Compound, Case, Method, Remark, "Core-level Ru 3d5/2 binding energy (from the Fermi level, calibrated to one measured line) [eV]", Core-level Ru 3d5/2 binding-energy shift (relative to the substrate's own line) [eV]
0.25 ML O(hcp)/Ru(0001)-(2×2), "surface Ru atom (bonded to H and 9 Ru, and to C of the adsorbate; 1.2 Å below the adsorbate-free surface's top heavy atom) beside the adsorbed product of the step Ru(EtCp)2 → C14H17Ru* + H* (Ru(EtCp)2 dissociates at a C-H bond of an ethyl's CH3), surface coverage 0.99 nm⁻²", RPBE ΔSCF on r2SCAN+rVV10 geometries, "its lab check passed, but had no case like this; the product may have lower forms", 279.61, -0.39